[DFT (r2SCAN)] Cs2IrF7 (space group C2/c, #15): field gradient Vzz (Cs) = 6.10 ×10²¹ V/m², field gradient's asymmetry (Cs) = 0.53, quadrupole coupling size (Cs) = 0.506 MHz, highest NQR line (Cs) = 0.105 MHz
[r2SCAN+U+rVV10] chromium pentafluoride (space group Pnma, #62): field gradient Vzz (Cr) = 5.02 ×10²¹ V/m², field gradient's asymmetry (Cr) = 0.37, quadrupole coupling size (Cr) = 18.2 MHz, highest NQR line (Cr) = 9.31 MHz